According to r²SCAN, Sn2IrNi (Pnnm) has an unscreened Drude plasma frequency ħω_p of 5.47 eV, a lowest unscreened intraband plasma energy over electric-field directions of 4.19 eV, a lowest plasmon excitation energy of 15.58 eV, a −ε′/ε″ (633 nm) of 0.48, a solar absorptance α_s (opaque) of 40 % and a light transmittance τ_v of a 10 nm layer of 36 %. According to r²SCAN, Rh2ThGe2 (I4/mmm) has a DOS at the Fermi level of 0.64 per eV per atom. At the r2SCAN + spin-orbit coupling level, Cu2CaSiSe4 (I-42m) shows a valence-band spin-splitting energy of 0.00 meV and a conduction band spin-splitting energy of 0.00 meV. According to r²SCAN, GaNb4C2As (P-6m2) has a ρλ product along the least favorable axis of 47.9 ×10⁻¹⁶ Ω m². According to r²SCAN, YAgSe2 (P212121) has a stiffness coefficient c11 of 79.0 GPa, a stiffness coefficient c12 of 38.1 GPa, a stiffness coefficient c13 of 44.3 GPa, a stiffness coefficient c22 of 81.6 GPa, a stiffness coefficient c23 of 47.0 GPa and a stiffness coefficient c33 of 98.1 GPa. According to r²SCAN, K3U2TiS6 (C2/m) has an E_form of -1.73 eV/atom. At the r2SCAN + spin-orbit coupling level, CuNiCo (P4/nmm) shows an orbital moment per Co atom (M ∥ c) of 0.074 Bohr magnetons, an orbital moment per Ni atom (M ∥ c) of 0.037 Bohr magnetons, an orbital moment μ_L of Co for spins parallel to the a axis of 0.070 Bohr magnetons and an orbital moment μ_L of Ni for spins parallel to the a axis of 0.041 Bohr magnetons. According to r2SCAN+rVV10, C15H20BrNO3 (P21) has an energy above the convex hull of 238 meV per atom, an atomisation energy per atom of 4.60 eV/atom and a density of 1.59 g/cm3. At the r²SCAN level, SnRh4Y (F-43m) shows an ε_1 at 633 nm of -18 and an imaginary dielectric function ε_2(633 nm) of 31. According to r2SCAN+rVV10, RbNa2Au3As2 (R-3m) has an effective hole mass parallel to the ab plane of 0.20 m_e and a m_h* (∥ c) of 1.1 m_e. At the r2SCAN+U+rVV10 level, FeAgK2Cl6 (P21/c) shows a net magnetization of 0.00 μ_B/atom. According to r²SCAN, Al4ZnPd (I41/amd) has an electric field gradient (EFG) V_zz at palladium nuclei of -0.59 ×10²¹ V/m², a Pd quadrupolar asymmetry parameter η_Q of 0.00, a Pd quadrupolar coupling constant C_Q (absolute value) of 9.36 MHz, a max. NQR freq. (Pd) of 2.81 MHz, an electric field gradient (EFG) V_zz at zinc nuclei of 0.27 ×10²¹ V/m² and a Zn quadrupolar asymmetry parameter η_Q of 0.00. According to r²SCAN, Zn3Co2Hf3 (P-62m) (remark: metallic, and in good metals electrons carry most of the heat) has a Pugh's ductility index (B/G) of 2.86, a longitudinal acoustic velocity of 4.13 km/s, a speed of sound (transverse waves) of 2.02 km/s, a mean sound velocity v_m of 2.27 km/s, a θ_Debye of 267 K and a minimum lattice contribution to the thermal conductivity of 0.71 W/m-K. At the r²SCAN level, Cu2MgTiS4 (I-42m) shows a density of states effective mass for electrons of 1.0 m_e, an effective density of states at the conduction band edge at 300 K of 2.6e+19 cm^-3, an energy offset of the second conduction band from the first of 0.29 eV, a valence-band hole effective mass of 1.9 m_e, an effective hole mass for density of states calculations of 3.0 m_e and an effective density of states in the valence band at 300 K of 1.3e+20 cm^-3. At the r²SCAN level, PdNi5Te8 (F-43m) shows a 3d orbital population per Ni atom (occupied states) of 8.8, a mean energy of the filled nickel 3d states measured from the Fermi level of -2.44 eV, a 4d orbital population per Pd atom (occupied states) of 9.3, a mean energy of the filled palladium 4d states measured from the Fermi level of -3.33 eV, a 5s orbital population per Te atom (occupied states) of 1.9 and a mean energy of the filled tellurium 5s states measured from the Fermi level of -12.02 eV. According to r²SCAN, Mo2CaGe2C (P4/mmm) has an E_form of -0.28 eV/atom. According to r2SCAN+U, CrGaNiO4 (P4122) has an elastic shear modulus of 89.8 GPa, a Young's modulus (Y) of 236 GPa, a Poisson ratio of 0.32, a density of 5.74 g/cm3, a B of 214 GPa and an elastic anisotropy index Aᵁ of 0.12. At the r²SCAN level, Al2YBa3O8 (P2/c) shows a spin splitting between the valence band edges of 0.04 eV and an opposite-spin conduction band edge above the CBM of 3.35 eV. According to r2SCAN + spin-orbit coupling, PdSiSe (Pca21) has an electronic band gap at the r2SCAN+SOC level of 0.21 eV. According to r²SCAN, ZnV4C2S (P-6m2) has an ε_1 at 633 nm of 1.8 and an imaginary dielectric function ε_2(633 nm) of 19. At the r2SCAN+U level, MnTaO4 (C2/m) shows an E_form of -2.69 eV/atom. According to r²SCAN, Pd9La2Sr (R-3m) has an atomic volume of 19.3 Å³ per atom. At the r2SCAN + spin-orbit coupling level, Ga8O5(BO4)(BO3)3 (Cm) shows a valence-band spin-splitting energy of 0.00 meV and a conduction band spin-splitting energy of 0.00 meV. At the r²SCAN level, Al2Cu2PtNiTi2 (P-4m2) shows a 3d orbital population per Ti atom (occupied states) of 3.0, a mean energy of the filled titanium 3d states measured from the Fermi level of -2.26 eV, a 3d orbital population per Ni atom (occupied states) of 8.8, a mean energy of the filled nickel 3d states measured from the Fermi level of -2.27 eV, a 5d orbital population per Pt atom (occupied states) of 8.9 and a mean energy of the filled platinum 5d states measured from the Fermi level of -4.40 eV.